Simulation summary

optB88-vdW run on La₂PdSi₃ [Pmm2], under biaxial strain of +3% in the (001) plane, other dimensions fixed finished: theoretical band gap = 0.00 eV
GGA-PBEsol run on Rb₂K₂Sr₃CaAs₄ [Fmm2] finished: isotropic aggregate VS = 1.621 km s⁻¹, Debye characteristic temperature from elastic data = 162.2 K
r²SCAN run on Nb₃CuAu₂Zn₆ [Cmmm] finished: atomic volume = 15.3 A^3/atom
SevenNet-0 (machine-learned potential) run on Si₃GeN₄O₂ [P1] finished: formation energy referenced to the Cmc21 phases of Si₂N₂O and Ge₂N₂O = 1.725 meV/atom
GGA-PBEsol run on AgCd2GaTe4 [I-42m], +0.5% biaxial strain in the (001) plane (remark: without LO-TO splitting) finished: ω_max(Γ) = 194 cm^-1
HSE run on Rb₂AuH₅ [I4mm], under biaxial strain of +3.6% in the (001) plane, other dimensions fixed finished: theoretical band gap = 2.63 eV
r²SCAN run on MgNiCuZn [F-43m], at 2.5 GPa finished: lowest optical phonon frequency at Γ (imaginary shown as negative) = 147.6 cm^-1
r²SCAN run on Y₂BiSbSe₆ [Pm] finished: lowest optical phonon frequency at Γ (imaginary shown as negative) = 47.51 cm^-1
DFT-LDA run on RbKO [F4̄3m] finished: average electron effective mass = 0.36 m0
GGA-PBEsol run on CaZn₃S₂Se₂ [Amm2] finished: atomic volume = 22.2 A^3/atom
GGA-PBEsol run on NbVN₂ [Pmc2₁] finished: lowest optical phonon frequency at Γ (imaginary shown as negative) = 245.0 cm^-1
r2SCAN+D3(BJ) run on Ag₂HgSnS₂Te₂ [C2] (remark: doubtful: the gap is so narrow that the bands may be inverted) finished: orientationally averaged effective hole mass (harmonic average) = 0.347 m0
GGA-PBEsol run on MoGeO₂ [R3̄m], -1% [112̄0] uniaxial strain (remark: doubtful) finished: electronic density of states near the Fermi level (within about 0.2 eV) = 0.333 states/eV per atom
DFT-LDA run on ScGaN₂ [Pmn2₁] finished: atomic volume = 12.4 A^3/atom
CHGNet 0.3.0 (machine-learned potential) run on WO3 [Pm-3m] finished: lowest optical phonon frequency at Γ (imaginary shown as negative) = -157.7 cm^-1
r2SCAN+SOC run on Ga₄NP₂Bi [R3m] finished: electronic density of states near the Fermi level (within about 0.2 eV) = 0.150 states/eV per atom